Formula	Space group	Case	Functional	Remark	Result
amorphous Ru50Ta50 with one Ta atom replaced by Al	-	mean over sites	RPBE on r2SCAN geometries	not checked against measurements; a learned potential made the glass; only 2 sites gave a value; sites were chosen for an easy hop of the host's atom	barrier to hop into a neighbouring Ta vacancy 0.44 eV
wurtzite GaN co-doped with Ca (25% of cation sites) and Hf (25% of cation sites)	-	stress-free, one quasi-random Ga24Ca12Hf12N48 cell, uniform polarization reversal through the layered hexagonal structure	r2SCAN meta-GGA	the same calculation in r2SCAN+rVV10 missed its lab check; real films switch at far lower fields	intrinsic coercive field from the path's steepest slope (forward) 13.3 MV/cm; intrinsic coercive field from the path's steepest slope (backward) 13.5 MV/cm
gaseous CuHCl	-	name: chlorohydridocopper	ωB97M-V without VV10//ωB97X-D3(BJ)	not checked against measurements	mean static electronic polarizability 6.58 Å³
(allyl)(cyclopentadienyl)palladium adsorbed on hydroxylated α-Al2O3(0001), with 15.3 bridging OH per nm²	-	coverage 0.73 per nm², intact	ωB97M-V//r2SCAN+rVV10	not checked against measurements	adsorption energy (negative if bound) -0.92 eV
the gas-phase dissociative electron attachment e⁻ + SeCl2 → SeCl⁻ + Cl	-	-	ωB97M-V//ωB97X-D3(BJ)	not checked against measurements	thermochemical threshold energy at 0 K 0.06 eV
gaseous Ru(Me-amd)(CO)2⁺	-	singlet, cation of: dicarbonyl(N,N'-dimethylacetamidinato)ruthenium	B2GP-PLYP-D3(BJ)//ωB97X-D3(BJ)	a ground state's spin is unsure	electronic energy of the triplet relative to the singlet 0.25 eV
gas-phase dissociative electron attachment e⁻ + Ir(acac)2 → Ir(acac) + acac⁻	-	acac: acetylacetonato	PBE0-D3(BJ)//ωB97X-D3(BJ)	not checked against measurements	thermochemical threshold energy at 0 K 2.34 eV
HCOO adsorbed on Rh(111) precovered with 4.0 C per nm²	-	1.01 nm² cell	r2SCAN+rVV10//rev-vdW-DF2	the same calculation in rev-vdW-DF2 missed its lab check on clean surfaces; the slab's lower magnetic state isn't used	formation energy (against H2O(g), CH4(g) and H2(g)) 1.43 eV; change in adsorption energy from the clean surface (positive if weaker) 0.26 eV
SiIOH/RuSi(110) (CsCl-type, Ru/Si-terminated)	-	-	rev-vdW-DF2	this method missed its lab check	formation energy (against H2O(g), SiH4(g), HI(g) and H2(g)) -2.73 eV
threefold-coordinated Ga atom with one dangling bond and three N neighbours, near the interface between Si3N4 and the polar faces of GaN	-	0.6 Å into the GaN from interface 1, the Ga face, (0001), of GaN against Si3N4, total charge 0, reaction: Ga-H → bare Ga + H on a nearby anion	r2SCAN meta-GGA	one path at one site in one model; a route with other bond changes is lower; only H's modes are counted; not checked against measurements	zero-point correction to the forward barrier (with hydrogen) -0.044 eV; zero-point correction to the forward barrier (with deuterium) -0.031 eV; zero-point correction to the reverse barrier (with hydrogen) -0.177 eV; zero-point correction to the reverse barrier (with deuterium) -0.125 eV; zero-point correction to the reaction energy (with hydrogen) 0.133 eV; zero-point correction to the reaction energy (with deuterium) 0.094 eV
formation of the neutral aqueous complex [CoF2(H2O)4] from [CoF(H2O)5]⁺ and F⁻ with release of H2O	-	-	PBE0-D3(BJ)/SMD//B3LYP-D4 with no outer waters	the same calculation in ωB97M-V/SMD missed its lab check; the method's mean absolute error on like measurements is 8.8 log units	log10 of the binding constant at 25 °C 10.1
Ga-Zn-O in the amorphous phase (Ga:Zn at. ratio 1:2)	-	Zn atom (bonded to 4 O; 2.93 Å from the defect) at an O vacancy (charge 0; the missing O was bonded to 2 Ga and 1 Zn; nearest metals Ga at 1.6 Å, Ga at 1.6 Å, Zn at 2.9 Å, Zn at 3.4 Å and Zn at 3.4 Å)	r2SCAN meta-GGA	not checked against measurements; a learned potential made the glass; includes a lasting rearrangement of the glass; with the core hole its sign may differ	initial-state Zn 1s binding-energy shift (relative to its element's mean in the defect-free film) 0.14 eV; initial-state Zn 1s binding-energy shift (relative to the same atom without the defect) 0.03 eV
substitutional N at the O site in low-density amorphous InGaZnO4 (ρ = 5.24 g/cm³)	-	at an O site originally bonded to Ga at 1.83 Å, Zn at 1.98 Å, In at 2.05 Å	DD-PBE0	a learned potential made the glass; not checked against measurements, and a related check on crystals missed; a single hole may be bound too weakly; one site in one model	effective correlation energy U 1.13 eV
HBr on the wurtzite ZnO (10-10) surface, bare	-	coverage 0.75 per nm², intact	RPBE-D3//r2SCAN+rVV10	not checked against measurements; at best metastable, as a reacted form is lower in r2SCAN+rVV10	adsorption energy (negative if bound) -0.51 eV
Ge(001)-2x1:Cl	-	reaction H2(g) + Cl* → H* + HCl(g) (exchange with a surface group; the two bonds swap partners) at a surface Ge atom, 2.56 nm² cell	transition-state theory on RPBE//r2SCAN+rVV10	not checked against measurements	log10 of the rate of crossing the barrier in s⁻¹ (from the gas at 1 Torr, per free site, 300 °C) -14.2; log10 of the rate of crossing the barrier in s⁻¹ (from the gas at 1 Torr, per free site, 400 °C) -11.5; log10 of the rate of crossing the barrier in s⁻¹ (from the gas at 1 Torr, per free site, 500 °C) -9.4
RuAl (ruthenium aluminide)	#221	magnesium on the aluminum site	r2SCAN meta-GGA	not checked against measurements	formation energy relative to that of Mg's most stable site (extreme Ru-rich limit, where a native defect costs no energy) 0.00 eV; formation energy relative to that of Mg's most stable site (extreme Al-rich limit, where a native defect costs no energy) 1.21 eV; formation energy relative to that of Mg's most stable site (chemical potentials midway between their two extremes) 0.26 eV